Simulation summary

At the PBE+U level, Cs2MnP2O7 (space group Cc) shows a maximum atom-resolved spin moment of 4.620 μB.
According to PBE+U, Cr5MnO12 (space group C2) has a maximum atom-resolved spin moment of 4.070 μB.
At the DFT (LDA) level, a two-dimensional crystal of VSeTe (same cell size and shape as MoSeTe) shows a maximum atom-resolved spin moment of 0.574 μB.
At the DFT-PBE level, V6Ni11B4C (space group C2/m) shows a maximum atom-resolved spin moment of 0.150 μB.